{"compound": "Ca2Pt4Al3Si", "space_group": "P-4m2, No. 115", "method": "LDA", "D(E) averaged from about 0.4 eV below to about 0.4 eV above EF [states/eV per atom]": 0.487}
{"compound": "WTi2SiC4", "space_group": "P3m1", "method": "optB86b-vdW", "D(E) averaged from about 0.4 eV below to about 0.4 eV above EF [states/eV per atom]": 0.358}
{"compound": "BaAu3Ga2", "space_group": "P6/mmm", "system": "In substituting for Au, 1 in 18", "method": "PBEsol", "D(E) averaged from about 0.4 eV below to about 0.4 eV above EF [states/eV per atom]": 0.425}
{"compound": "Pu3Al", "space_group": "P4mm, No. 99", "system": "indium substituting for aluminum (In_Al), site fraction 1/8", "method": "rVV10", "D(E) averaged from about 0.4 eV below to about 0.4 eV above EF [states/eV per atom]": 2.337, "spin polarization near the Fermi level [%]": -0.61, "net spin magnetisation per cell [μ_B]": 0.199, "maximum atom-resolved spin moment [μ_B]": 3.822}